Crystal & Space group & Case & Functional & Remark & Result \\
\hline
previously bare (111) facet of bixbyite-phase Y$_2$O$_3$ on which O atoms at an areal density of 0.5 nm⁻² have each been replaced with 2 Cl & - & reaction O(surface) + 2 HCl(g) → 2 Cl(surface) + H2O(g), 1.94 nm² surface cell & RPBE//r2SCAN+rVV10 & not checked against measurements & ΔE$_r$ averaged over coverage from 0 to this value -3.00 eV \\
individual Cu adatom on the TiN(111) slab whose next-layer N sites are saturated with adsorbed NH & - & prior to any reaction with the substrate & RPBE & the same calculation in r2SCAN+rVV10 missed its lab check; an idealized termination & energy released on adsorbing a free atom from vacuum (positive if exothermic) 1.03 eV \\
interstitial O near the interface of amorphous Al2O3 on amorphous InGaZnO4 & - & 2.3 Å into the amorphous InGaZnO4 from interface 1, bonded to 2 O at charge +2, bonded to 2 Ga + 1 Zn at charge -2 & hybrid DFT (HSE06) & one site in one model; includes a wider rearrangement of the stack; the defect moves or rebonds away from this site; this method missed its lab check & spacing of the (q/q−1) and (q+1/q) charge transition levels, U_eff = ε(q/q−1) − ε(q+1/q), at q = +1 -0.28 eV \\
otherwise hydrogen-terminated Si(001) 2x1 surface & - & reaction GeH4(g) → GeH3* + H* (dissociative adsorption) at the two atoms of one dimer (bare Si and bare Si), 2.36 nm² surface cell & RPBE//r2SCAN+rVV10 & not checked against measurements & reactant adsorption energy (negative if bound) 0.03 eV; ΔE$_{rxn}$ from the separated reactants to the product -1.92 eV \\
InGaZnO$_4$ in the amorphous phase & - & Zn atom (bonded to 4 O at 1.87 to 2.13 Å), undefected host, quenched structure no. 8 & LAK on r2SCAN geometries & such values missed their lab check; a learned potential made the glass & nuclear quadrupole coupling constant C_Q of ⁶⁷Zn 29.4 MHz \\
aluminum (Al) & Fm-3m & impurity-diffusion jump of one niobium atom into a neighboring aluminum vacancy, jump vector (0, 0.5, 0.5) in fractional coordinates, jump length 2.83 Å & RPBE + a wind-force scattering model & the same calculation in r2SCAN missed its lab check & wind effective valence times resistivity, K, with the current parallel to the atomic jump (negative sign for a wind force along the electron flow) -1229 micro-ohm cm \\
gaseous InBr3(py) & - & name: tribromo(pyridine)indium & ωB97M-V//ωB97X-D3(BJ) & - & Br 4p contribution to the orbital from which the electron is removed in vertical ionisation 99 %; root-mean-square radius of the orbital emptied on vertical ionisation 1.9 Å \\
CaPt$_5$ & P6/mmm & - & r2SCAN + Boltzmann transport & this method missed its lab check & electron mean free path λ along a at 295 K, from the ρλ product and the phonon-limited resistivity 6.96 nm; c-axis electron mean free path at 295 K, ρλ/ρ$_{ph}$ 6.35 nm; current-weighted electron MFP along a at 295 K 7.76 nm; λ$_e$ along c (current-weighted, T = 295 K) 7.02 nm \\